Computed values

formula  symmetry  system  method  remark  work function [eV]
K3Sb2  C2/c  (110) surface, 12.9 Å film  DFT-HSE06  -  2.49
Ti3Ir2NiIn2Al  Amm2  (010) surface, 19.0 Å film  DFT-PBEsol  -  4.45
monoclinic FrRbO4 (010)  #12  4.3 Å thick  MS0  -  3.64
monoclinic TaMo (100)  #12  15.9 Å thick  DFT (LDA)  -  4.21
tetragonal Y3ScAl4 (110)  #123  9.9 Å thick  HSEsol  -  3.30
tetragonal FeCoPdNi (110)  #99  7.2 Å thick  DFT-r2SCAN  -  4.59
MnCo4Ni4  -  (100) film, about 11 Å thick (on the ordered crystal's own axes), with Pt for the outermost Ni  DFT-r2SCAN  -  4.93
rhombohedral ScZrPSe (11-20)  #160  3.7 Å thick  DFT-r2SCAN  -  3.94
orthorhombic Sc6NiGa5 (010)  #65  6.9 Å thick  DFT (LDA)  doubtful: the result may have an error that comes from the set-up or the analysis  4.37
tetragonal Ru2NiCuAl4 (100)  #107  8.0 Å thick  DFT-r2SCAN  -  4.92
rhombohedral FeCo3Ni3 (11-20)  #160  6.1 Å thick  optPBE-vdW  -  4.65
V-phase Sc2AlSi2 (100)  -  19.6 Å thick  TM  -  3.57
TiPt  -  slab cut parallel to the (110) plane, thickness ~8 Å, Pd replacing the outermost Pt atoms  DFT-PBEsol  -  4.20
rhombohedral Ca4Ag2Ga (10-11)  #166  8.8 Å thick  DFT-r2SCAN  -  2.71
tetragonal Ti5PtZn2 (100)  #139  7.6 Å thick  DFT-HSE06  -  4.04
tetragonal La5P4S (001)  #139  14.9 Å thick  DFT-PBEsol  -  3.38
TiIrPdCu  F-43m  (110) surface, 8.5 Å film  rev-vdW-DF2  doubtful: the cells may differ in a second way, such as a distortion that only some of them made, so their differences needn't come from the stated change  4.85
rhombohedral Rh4Co (11-20)  #166  5.3 Å thick  r2SCAN+rVV10  -  4.61
Sc3P  Pnma  (010) surface, 8.3 Å film  DFT-HSE06  -  3.28
orthorhombic CaRhZn (010)  #62  13.1 Å thick  DFT-HSE06  -  3.39
monoclinic FePt2Ni8 (100)  #12  12.3 Å thick  DFT-PBEsol  -  5.01
tetragonal NbVRu2 (110)  #123  4.1 Å thick  DFT (LDA)  -  4.41
monoclinic TaPdTe2  #14  two-dimensional crystal, layer count 1  DFT (LDA)  -  4.58
MnCoSe2  P-4m2  sheet, 4 layers  MVS  doubtful  5.48
monoclinic SrIrCuO5 (110)  #15  10.1 Å thick  DFT-PBEsol  doubtful  4.50
tetragonal La4AgAl (101)  #123  10.9 Å thick  DFT-HSE06  -  2.57
tetragonal Sc4FeZn3 (110)  #123  6.8 Å thick  DFT-r2SCAN  doubtful  3.89
monoclinic Hf3TaSe8  #10  two-dimensional crystal, 2 layers thick  HSE06+D3(BJ)  -  5.03
Ti5C4O  Immm  (001) surface, 22.8 Å film  DFT-HSE06  doubtful  3.46
monoclinic Ga2AsSb (100)  #4  7.6 Å thick  DFT-PBEsol  doubtful  4.29
tetragonal La4YSn3 (101)  #140  13.9 Å thick  r2SCAN+SOC  -  3.08
trigonal FeCoNi2 (10-10)  #164  6.4 Å thick  DFT-PBEsol  -  5.04